DFT (r2SCAN) run on Ti₂Fe₂Ir₂GaGe [P4̄m2] finished: net magnetic moment μ = 0.00 Bohr magnetons per atom
DFT (r2SCAN) run on LaCoGe [I41md], (112) surface finished: γ_surf = 1.08 J/m²
SCAN run on Mn7Os2Ir2Ga [I-4m2] finished: density = 12.72 g cm⁻³, electronic DOS g(EF) = 0.55 per eV per atom
DFT (r2SCAN) run on SrV₃NSe₄ [C2/m] finished: density = 5.15 g cm⁻³, E_hull (compound itself excluded from the hull) = 89 meV atom⁻¹, E_coh = 4.71 eV/atom
DFT (r2SCAN) run on CaBi [P6₃/mmc] finished: enthalpy of formation = -0.94 eV/atom
r²SCAN+rVV10 run on LaGeP₂ [P4/mbm] finished: enthalpy of formation = -0.61 eV/atom
r²SCAN+U run on LaCo2AlO5 [Cc] finished: density = 6.26 g cm⁻³
DFT (r2SCAN) run on strontium hexafluorotitanate [I4/m] finished: average volume per atom = 19.4 Å³/atom